Computed values

1. O at the symmetric [1-210] tilt grain boundary with (10-13) boundary plane in hcp Ru, most stable site, one solute atom per 0.67 nm²: DFT-r2SCAN minimum O-Ru distance from the solute 1.95 Å, Bader charge of solute O -1.01 e, site volume of the O solute from Voronoi tessellation 9.3 Å^3